Calculated properties

When the aqueous equilibrium [TaO(OH)4(H2O)]⁻ + C4H6O6 ⇌ [Ta(C4H3O6)(OH)3]⁻ + 3 H2O (ligand, in any protonation state: L-tartrate) is calculated with ωB97M-V/SMD//B3LYP-D4 with no outer waters (remark: not checked against measurements, and ωB97M-V/SMD's mean absolute error on binding constants is 8.1 log units), the log10 of the equilibrium constant at 25 °C is 18.6 and the standard Gibbs energy of reaction at 25 °C is -105.9 kJ/mol.
We ran ωB97M-V//ωB97X-D3(BJ) on the gas-phase dissociation SiMeF2 → SiF2 + CH3 (remark: not checked against measurements) and found that its bond dissociation energy at 0 K is 1.64 eV.
When hydrolysis of the Si–Ge bond in the SiGe cluster model SiHF2-GeH3 by H2O in aqueous solution (associative pathway in pure water, 3 extra explicit H2O) is calculated with ωB97M-V/C-PCM//B3LYP-D4 (remark: this method missed its lab check; ωB97M-V's barriers for Ge and SiGe are far above those from measured etch rates), the Gibbs energy barrier at 25 °C (largest rise from the reactants or any minimum reached first) is 71.3 kJ/mol and the log10 of the Eyring rate per bond in s⁻¹ (25 °C, in pure water) is 0.3.
When the reaction Al (adatom) + In (top layer) → Al (top layer) + In (adatom) (an adatom's exchange into the top layer) on clean InAs (110) facet (cell cross-section 1.57 nm² parallel to the surface) is calculated with rev-vdW-DF2//r2SCAN+rVV10 (remark: not checked against measurements; its electronic state is in doubt), the activation barrier is 0.59 eV and the reverse barrier is 1.41 eV.
When an extra Al atom in amorphous SiOₓ with x = 1.75 (q = +1, midgap Fermi level, mean over the most stable site in each supercell) is calculated with DFT (r2SCAN) (remark: not checked against measurements; the glass is a bond-switching model), the solution energy (against bulk Al) is 1.60 eV and the solution energy (against a free Al atom) is -1.98 eV.
When an S atom (in F3S; bonded to 3 F, and to Si of the surface) of reacted SF6 (split into F3S (on Si) and 3 × F (on Si)) on bare Si(100) slab with p(2×2) dimer buckling (coverage 0.85 × 10¹⁴ cm⁻²) is calculated with r2SCAN ΔSCF on r2SCAN+rVV10 geometries (remark: its lab check passed, but had no case like this; other products may be lower; less sure, as electrons probably drifted into a level that the hole pulls down), the core-level S 2p3/2 binding energy (from the vacuum level of the adsorbate-free surface, calibrated to one measured line) is 171.45 eV.
When the reaction [C7H5O]* + HfCl4 → Cl* + [C7H5O]HfCl3* at a full inhibitor layer of benzaldehyde (bound by benzaldehyde → C7H5O* + ½ H2; 2.5 per nm²) on clean Ru(0001) surface (cell footprint 1.57 nm²) is calculated with optB88-vdW//r2SCAN+rVV10 (remark: not checked against measurements; an unconfirmed saddle), the transition-state energy (relative to the separated reactants) is -0.16 eV and the activation barrier (from the adsorbed state) is 1.06 eV.
We ran B2GP-PLYP-D3(BJ)//ωB97X-D3(BJ) on gaseous NsBu2 (name: di-sec-butylaminyl radical) and found that its adiabatic electron affinity is 0.82 eV.